First-principles data

1. Cd2Zn2TeSe3 (R3m): MACE-MPA-0+D3(BJ) (machine-learned potential) (remark: doubtful: the cell and its end members may not have kept one structure) mixing energy relative to CdZnTe₂ and CdZnSe₂ in the R3m structure 34.23 meV atom⁻¹